Computed values

PBEsol run on Cd5SSe4 (I-4), neutral Cu interstitial, 30-atom cell, from the pure elements finished: defect formation energy = 1.77 eV
PBEsol run on Sc3C (R-3m) finished: average DOS within approximately ±0.4 eV of the Fermi level = 1.161 states/eV per atom
LDA run on BaSrCuGe (No. 160), (11-20)-oriented surface, 4.3 Å film finished: work function φ = 2.76 eV
HSE06 run on IrPd2Zn5 (I4/mmm), (100) surface, 7.8 Å film finished: calculated band gap = 0.00 eV
BEEF-vdW run on Sr2NiCuSb2 (P-6m2), neutral Ni vacancy, 24-atom cell (remark: doubtful) finished: average DOS within approximately ±0.4 eV of the Fermi level = 0.509 states/eV per atom
LDA run on LaZnAsN (No. 186), (11-20)-oriented surface, 10.0 Å film finished: average DOS within approximately ±0.2 eV of the Fermi level = 0.746 states/eV per atom
HSE06 run on PtGeTe (No. 198), (001)-oriented surface, 12.5 Å film finished: calculated band gap = 0.18 eV
PBEsol run on Sr₂IrPt₃Al₄ (No. 115), neutral Ir interstitial, 30-atom cell (remark: doubtful: a label or description may not fit the structure that was computed) finished: average DOS within approximately ±0.4 eV of the Fermi level = 0.425 states/eV per atom
r2SCAN run on Sr₂RuRhO₆ (No. 148) finished: max. atomic spin moment m_s = 1.609 μ_B
r2SCAN run on TiVCl6 (C2/m), Co substituting for V, 1 in 4 finished: calculated largest gap near E_F = 0.516 eV, calculated E_gap (HOMO-LUMO) = 0.516 eV
HSE06 run on Zn₆Se₅Te (No. 157), (10-10)-oriented surface, 18.1 Å film finished: CBM depth below vacuum = 3.56 eV
PBEsol run on KCuHfS₃ (No. 63) finished: mean atomic volume = 20.7 Å^3/atom